First-principles data

1. Rh 2-mer on clean Si(100) reconstructed p(2×2) with buckled dimers, lowest-energy configuration found, surface reaction allowed: DFT-PBEsol (remark: the same calculation in r2SCAN+rVV10 missed its lab check; it reacts with the surface, and a lower structure may well be missing) energy per atom relative to the bulk metal 0.20 eV, cluster binding energy per atom with respect to atoms in vacuum (> 0 if bound) 6.48 eV